Calculations on the reaction Ru(tmm)(CO)3* → Ru(CH2C(CH)CH2)(CO)3* + H* on Ru(10-15) precovered with 11.8 H per nm² (1.69 nm² cell, tmm: trimethylenemethane) with RPBE//rev-vdW-DF2 yield a transition-state energy referenced to the vapor-phase reactant of 0.71 eV and a change in transition-state energy from the clean surface, with both energies relative to the gas of 2.10 eV.
Calculations on the reaction Ti(CH3CH(CH3)O)4* → Ti(CH3CH(CH3)O)3* + CH3CH(CH3)O* on Si-terminated C54-TiSi2(111) precovered with 7.7 CH3 per nm² (slab area 1.82 × 10⁻¹⁴ cm² per cell) with r2SCAN+rVV10//rev-vdW-DF2 (remark: the same calculation in rev-vdW-DF2 missed its lab check on clean surfaces' barriers; the surface itself rearranges; the layer rearranges into a higher form than its reference, and a lower one may exist; a lower path, on which other bonds change too, may exist) yield a transition-state energy referenced to the vapor-phase reactant of 1.95 eV.
With r2SCAN+rVV10//rev-vdW-DF2, we obtain for HCOOH(ads) → HCO(ads) + OH(ads) on Rh(111) at an acac precoverage of 1.3 nm⁻² (1.57 nm² cell, acac: acetylacetonate) (remark: the same calculation in rev-vdW-DF2 missed its lab check on clean surfaces' barriers; the barrier may be too high, as the path starts above the reactants' lowest state; any barrier to entering the layer is left out; the slab's lower magnetic state isn't used) a transition-state energy referenced to the vapor-phase reactant of -0.50 eV.
Calculations on the surface reaction HCOOH* → HCO* + OH* on Mo(321) precovered with 2.4 (Cp)/nm² (slab area 1.67 × 10⁻¹⁴ cm² per cell) with rev-vdW-DF2 (remark: this method missed its lab check on clean surfaces' barriers; the layer has a lower arrangement that the search missed; any barrier to entering the layer is left out) yield a transition-state energy referenced to the vapor-phase reactant of -1.50 eV.
Calculations on the reaction Ni(iPr-dad)2* → Ni(iPr-dad)* + iPr-dad* on Al/Ni-terminated NiAl(110) precovered with 7.3 CH3 per nm² (1.64 nm² cell, iPr-dad: 1,4-diisopropyl-1,4-diazabutadiene) with RPBE//rev-vdW-DF2 yield a transition-state energy referenced to the vapor-phase reactant of 2.80 eV.
Calculations on the reaction SiH3CH3* → SiH2CH3* + H* on Si-terminated TaSi2(10-12) precovered with 7.9 CH3 per nm² (slab area 1.53 × 10⁻¹⁴ cm² per cell) with rev-vdW-DF2 (remark: this method missed its lab check on clean surfaces' barriers; the layer has a lower arrangement that the search missed; the surface itself rearranges; counts from the reactant's rearranged layer; the top may be too high, as its layer is in a higher form than the reactant's; only an estimate, as no saddle converged) yield a transition-state energy referenced to the vapor-phase reactant of 0.13 eV and a change in transition-state energy from the clean surface, with both energies relative to the gas of 0.89 eV.
With RPBE//rev-vdW-DF2, we obtain for the reaction SiCl4* → SiCl3* + Cl* on Si-terminated tetragonal WSi2(112) precovered with 7.2 N per nm² (1.24 nm² cell) (remark: the barrier may be too high, as the path starts above the reactants' lowest state; the saddle has no imaginary mode on a rigid slab; the surface itself rearranges; the layer rearranges into a higher form than its reference, and a lower one may exist) a transition-state energy referenced to the vapor-phase reactant of 1.96 eV.
With rev-vdW-DF2, we obtain for the reaction AlH3(N(CH3)3)* → AlH3* + N(CH3)3* on Al-terminated RuAl(100) precovered with 1.9 PF3 per nm² (slab area 1.07 × 10⁻¹⁴ cm² per cell) (remark: this method missed its lab check on clean surfaces' barriers; only an estimate, as no saddle converged; a reactant or product has no intact minimum) a transition-state energy referenced to the vapor-phase reactant of -1.23 eV and a change in transition-state energy from the clean surface, with both energies relative to the gas of 0.12 eV.